DFT results

elemental silicon-I, Cᵢ–Fᵢ center, charge 0, Cs symmetry, local vibrational mode: the 2nd highest of 3 | RPBE at r2SCAN's lattice | harmonic vibrational frequency (64-site supercell, single k-point): 837 cm⁻¹
amorphous Si₃N₄ surface carrying 4.3 × 10¹⁴ NH₂/cm² and 4.3 × 10¹⁴ NH/cm², band of the bend of NH bonded to two Si (the 2nd highest in wavenumber of 3 such; 3 modes per cell), 1.2 nm² cell | DFT-PBEsol (remark: such values missed their lab check in r2SCAN+rVV10; one small patch, and a learned potential made the glass) | mean harmonic wavenumber weighted by IR intensity: 1064 cm⁻¹
amorphous SiO₂ surface carrying 2.1 × 10¹⁴ OSi(CH3)3/cm² and 2.1 × 10¹⁴ OH/cm², band of the antisymmetric Si-O stretch of OH bonded to Si (mixed with the motion of the slab's own bonds; one mode per cell), 1.5 nm² cell | rev-vdW-DF2 (remark: such values missed their lab check in r2SCAN+rVV10; one small patch, and a learned potential made the glass) | harmonic frequency ω: 1030 cm⁻¹